Simulation summary

Calculations on orthorhombic LiBaGe2 (space group Pnma) with r²SCAN yield a bulk modulus K of 39 GPa.

Calculations on monoclinic Hg3SeF4 (space group Cc) with strained cells' stresses (r2SCAN+rVV10) yield a P-wave modulus (AMSET input) of 49 GPa.